Simulation summary

Calculations on Tc2N (P63/mmc) with rev-vdW-DF2 yield a theoretical E_gap of 0.0 eV. With r²SCAN+rVV10, we obtain for the (001) Sb₂Te₃ surface (C2/m) an ionization energy of 5.1 eV. Calculations on InAsF₆ (R3̄) with r²SCAN+rVV10 yield a heat of formation of -2.3 eV per atom. Calculations on the (107) Rh₅Pt₂ surface (I4/mmm) with r2SCAN yield a WF of 5.3 eV. Calculations on CdAlSbTe (R3m) with r2SCAN yield a theoretical Kane energy parameter of the lowest vertical band-to-band transition of 9.51 eV. Calculations on Nb2Mn3Al (P63/mmc) with r²SCAN+rVV10 yield a largest atom-resolved magnetic moment of 2.75 μ_B, a net magnetization of 0.00 T, a magnitude of the spin polarisation P at the Fermi energy of 0.00 % and an energy gain of the FM state over the most stable alternative spin configuration of -178 meV per magnetic atom. Calculations on Cd₂Sn₂AsP₃ (C2) with r²SCAN with independent particles and HSE06's gap, where absorption reaches 1 per μm yield a photon energy at α = 1 × 10⁴ cm⁻¹ of 1.10 eV. With r2SCAN, we obtain for Sr₃Al₈ (Immm) a theoretical E_gap of 0.0 eV.